Simulation summary

1. β-Si$_{3}$N$_{4}$ (P6$_{3}$/m, hexagonal), Rh$_{\mathrm{i}}$ center, +1 charge state, S = 1, near-S$_{6}$ symmetry: PBEsol on HSE06 geometries total nitrogen spin population 0.49 electrons, total rhodium spin population 1.49 electrons, total silicon spin population 0.01 electrons